DFT results

We ran transition-state theory on rev-vdW-DF2//r2SCAN+rVV10 on HfCl4 adsorbed on (2×1)-reconstructed Si0.5Ge0.5(100) with each dimer atom capped by one H (1.22 nm² surface unit cell) (remark: not checked against measurements; one random arrangement of the alloy) and found that its Arrhenius E_a for molecular desorption at 250 °C is 0.34 eV, its lg(k_des/s⁻¹), molecular desorption, T = 150 °C is 12.2 and its lg(k_des/s⁻¹), molecular desorption, T = 250 °C is 13.0.

When MoOCl4 adsorbed on a full inhibitor layer of acetic acid (bound by AcOH + OH* → C2H3O2* + H2O; 3.4 per nm²) on amorphous SiO2 with 4.1 OH per nm² (1.45 nm² cell) is calculated with transition-state theory on HSE06-D3(BJ)//r2SCAN+rVV10 (remark: not checked against measurements; one patch of a glass that a learned potential made; the slab has a lower form; with estimated vibrations), the Arrhenius E_a for molecular desorption at 400 °C is 1.09 eV, the lg(k_des/s⁻¹), molecular desorption, T = 250 °C is 7.6, the lg(k_des/s⁻¹), molecular desorption, T = 400 °C is 10.0 and the lg(k_des/s⁻¹), molecular desorption, T = 550 °C is 11.4.

We ran transition-state theory on r2SCAN+rVV10 on MoCl5 adsorbed on a full inhibitor layer of pivalic acid (bound by tBuCOOH + NH2* → C5H9O2* + NH3; 3.4 per nm²), less one molecule per cell, on amorphous Si3N4 with 4.3 NH2 and 4.3 NH per nm² (1.16 nm² cell) (remark: not checked against measurements; one patch of a glass that a learned potential made; the slab has a lower form; with estimated vibrations) and found that its Arrhenius E_a for molecular desorption at 400 °C is 1.09 eV, its lg(A/s⁻¹) for desorption of the undissociated molecule, T = 400 °C is 19.1, its lg(k_des/s⁻¹), molecular desorption, T = 250 °C is 8.5, its lg(k_des/s⁻¹), molecular desorption, T = 400 °C is 10.9 and its lg(k_des/s⁻¹), molecular desorption, T = 550 °C is 12.4.

When MoCl5 adsorbed on a full inhibitor layer of trimethylamine (bound by NMe3 → C3H8N* + ½ H2; 3.4 per nm²), less one molecule per cell, on pristine W(110) (1.48 nm² surface unit cell) is calculated with transition-state theory on optB88-vdW//r2SCAN+rVV10 (remark: not checked against measurements; with estimated vibrations), the Arrhenius E_a for molecular desorption at 400 °C is 4.04 eV, the lg(k_des/s⁻¹), molecular desorption, T = 250 °C is -20.3, the lg(k_des/s⁻¹), molecular desorption, T = 400 °C is -11.6 and the lg(k_des/s⁻¹), molecular desorption, T = 550 °C is -6.1.

When HfCl4 adsorbed on a full inhibitor layer of butanethiol (bound by BuSH + OH* → C4H9S* + H2O; 3.0 per nm²) on m-ZrO2(-111) hydroxylated with 4.5 bridging OH nm⁻² (1.33 nm² surface unit cell) is calculated with transition-state theory on rev-vdW-DF2//r2SCAN+rVV10 (remark: not checked against measurements; with estimated vibrations), the Arrhenius E_a for molecular desorption at 250 °C is 2.05 eV, the lg(k_des/s⁻¹), molecular desorption, T = 150 °C is -7.2, the lg(k_des/s⁻¹), molecular desorption, T = 250 °C is -2.5 and the lg(k_des/s⁻¹), molecular desorption, T = 350 °C is 0.7.

We ran transition-state theory on rev-vdW-DF2//r2SCAN+rVV10 on MoOCl4 adsorbed on amorphous HfO2 with no terminating surface groups (1.19 nm² surface unit cell) (remark: this method missed its lab check on desorption; one patch of a glass that a learned potential made; the adsorbed molecule has a nearly broken bond) and found that its Arrhenius E_a for molecular desorption at 250 °C is 2.28 eV, its lg(k_des/s⁻¹), molecular desorption, T = 150 °C is -9.5, its lg(k_des/s⁻¹), molecular desorption, T = 250 °C is -4.3, its lg(k_des/s⁻¹), molecular desorption, T = 350 °C is -0.8 and its lg(k_des/s⁻¹), molecular desorption, T = 450 °C is 1.7.

When (cyclopentadienyl)trimethoxohafnium adsorbed on TiN(111) with a full monolayer of O at the next-layer N lattice sites and 1/3 ML H bonded to O (0.93 nm² surface unit cell) is calculated with transition-state theory on optB88-vdW//r2SCAN+rVV10 (remark: not checked against measurements; crowded by its periodic images), the Arrhenius E_a for molecular desorption at 250 °C is 1.67 eV, the lg(k_des/s⁻¹), molecular desorption, T = 150 °C is 2.1, the lg(k_des/s⁻¹), molecular desorption, T = 250 °C is 5.9, the lg(k_des/s⁻¹), molecular desorption, T = 350 °C is 8.5 and the lg(k_des/s⁻¹), molecular desorption, T = 450 °C is 10.3.

We ran transition-state theory on r2SCAN+rVV10 on RuO4 adsorbed on a full inhibitor layer of hexanethiol (bound by HexSH → C6H13S* + ½ H2; 5.7 per nm²), less one molecule per cell, on bare Ru(0001) (1.57 nm² cell) (remark: not checked against measurements; with estimated vibrations) and found that its Arrhenius E_a for molecular desorption at 250 °C is 4.21 eV, its lg(A/s⁻¹) for desorption of the undissociated molecule, T = 250 °C is 17.7, its lg(k_des/s⁻¹), molecular desorption, T = 150 °C is -32.5, its lg(k_des/s⁻¹), molecular desorption, T = 250 °C is -22.9 and its lg(k_des/s⁻¹), molecular desorption, T = 350 °C is -16.4.

When MoOCl4 adsorbed on a full inhibitor layer of (dimethylamino)trimethylsilane (bound by SiMe3(NMe2) → SiC5H14N* + ½ H2; 2.0 per nm²) on pristine Mo(110) (1.54 nm² surface unit cell) is calculated with transition-state theory on optB88-vdW//r2SCAN+rVV10 (remark: not checked against measurements; the inhibitors move aside, over an unknown barrier; with estimated vibrations), the Arrhenius E_a for molecular desorption at 400 °C is 2.95 eV, the lg(k_des/s⁻¹), molecular desorption, T = 250 °C is -10.9, the lg(k_des/s⁻¹), molecular desorption, T = 400 °C is -4.6 and the lg(k_des/s⁻¹), molecular desorption, T = 550 °C is -0.5.

We ran transition-state theory on r2SCAN+rVV10 on tricarbonyl(trimethylenemethane)ruthenium adsorbed on a full inhibitor layer of butanethiol (bound by BuSH + OH* → C4H9S* + H2O; 3.8 per nm²), less one molecule per cell, on model Ru native oxide: disordered RuO2 overlayer on Ru(0001), 3.8 OH per nm² (1.57 nm² surface unit cell) (remark: not checked against measurements; its electronic state is in doubt; one patch of a glass that a learned potential made; the reference layer relaxed to a lower form; with estimated vibrations) and found that its Arrhenius E_a for molecular desorption at 250 °C is 0.47 eV, its lg(A/s⁻¹) for desorption of the undissociated molecule, T = 250 °C is 17.6, its lg(k_des/s⁻¹), molecular desorption, T = 150 °C is 11.9 and its lg(k_des/s⁻¹), molecular desorption, T = 250 °C is 13.0.

We ran transition-state theory on ωB97M-V//r2SCAN+rVV10 on bis(acetylacetonato)dioxomolybdenum adsorbed on OH-terminated a-WO3 (4.1 OH/nm²) as a model for tungsten native oxide (1.46 nm² surface unit cell) (remark: not checked against measurements; one patch of a glass that a learned potential made) and found that its Arrhenius E_a for molecular desorption at 250 °C is 1.32 eV, its lg(k_des/s⁻¹), molecular desorption, T = 150 °C is 3.9, its lg(k_des/s⁻¹), molecular desorption, T = 250 °C is 7.0, its lg(k_des/s⁻¹), molecular desorption, T = 350 °C is 9.0 and its lg(k_des/s⁻¹), molecular desorption, T = 450 °C is 10.4.

We ran transition-state theory on r2SCAN+rVV10 on (cyclopentadienyl)tris(dimethylamido)hafnium adsorbed on a full inhibitor layer of pivalic acid (bound by tBuCOOH → C5H9O2* + ½ H2; 3.4 per nm²), less one molecule per cell, on bare Cu(111) (1.48 nm² cell) (remark: not checked against measurements; the inhibitors move aside, over an unknown barrier; with estimated vibrations) and found that its Arrhenius E_a for molecular desorption at 250 °C is 1.21 eV, its lg(A/s⁻¹) for desorption of the undissociated molecule, T = 250 °C is 19.1, its lg(k_des/s⁻¹), molecular desorption, T = 150 °C is 4.7, its lg(k_des/s⁻¹), molecular desorption, T = 250 °C is 7.4 and its lg(k_des/s⁻¹), molecular desorption, T = 350 °C is 9.3.

When H2 adsorbed on OH-terminated a-Al2O3 (7.2 groups/nm²) following O–H* + Ru(tmm)(CO)3(g) → O–Ru(CO)3(tmm·H)* (1.11 nm² surface unit cell) is calculated with transition-state theory on HSE06-D3(BJ)//r2SCAN+rVV10 (remark: not checked against measurements; one patch of a glass that a learned potential made; the precursor's own reaction is doubtful; the slab has a lower form), the Arrhenius E_a for molecular desorption at 250 °C is 0.05 eV, the lg(k_des/s⁻¹), molecular desorption, T = 150 °C is 12.4, the lg(k_des/s⁻¹), molecular desorption, T = 250 °C is 12.6, the lg(k_des/s⁻¹), molecular desorption, T = 350 °C is 12.7 and the lg(k_des/s⁻¹), molecular desorption, T = 450 °C is 12.7.

When dicarbonyl(methylcyclopentadienyl)(nitrosyl)molybdenum adsorbed on a-TiO2 with an OH site density of 4.1 sites/nm² (1.46 nm² surface unit cell) is calculated with transition-state theory on r2SCAN+rVV10 (remark: not checked against measurements; one patch of a glass that a learned potential made), the Arrhenius E_a for molecular desorption at 250 °C is 0.90 eV, the lg(A/s⁻¹) for desorption of the undissociated molecule, T = 250 °C is 18.2, the lg(k_des/s⁻¹), molecular desorption, T = 150 °C is 7.4, the lg(k_des/s⁻¹), molecular desorption, T = 250 °C is 9.5, the lg(k_des/s⁻¹), molecular desorption, T = 350 °C is 10.9 and the lg(k_des/s⁻¹), molecular desorption, T = 450 °C is 11.9.

We ran transition-state theory on HSE06-D3(BJ)//r2SCAN+rVV10 on Mo(CO)6 adsorbed on (0001) surface of wurtzite CoO bearing 5.7 bridging OH groups per square nanometre, representing cobalt native oxide (1.40 nm² surface unit cell) (remark: not checked against measurements) and found that its Arrhenius E_a for molecular desorption at 250 °C is 0.56 eV, its lg(k_des/s⁻¹), molecular desorption, T = 150 °C is 10.0, its lg(k_des/s⁻¹), molecular desorption, T = 250 °C is 11.3, its lg(k_des/s⁻¹), molecular desorption, T = 350 °C is 12.2 and its lg(k_des/s⁻¹), molecular desorption, T = 450 °C is 12.8.